Crystal & Functional & Remark & Hopping rate per path in the easiest direction at 25 °C [s⁻¹] & Hopping rate per path in the easiest direction at 100 °C [s⁻¹] & Hopping rate per path in the easiest direction at 250 °C [s⁻¹] & Hopping rate per path in the easiest direction at 400 °C [s⁻¹] \\
\hline
a single Cu adatom on Cu(111) with Si in a quarter of its top layer & transition-state theory on PBEsol with r2SCAN+rVV10's prefactor & not checked against measurements; the added element's arrangement is assumed & 3.6e+08 & 2.1e+09 & 1.6e+10 & 5e+10 \\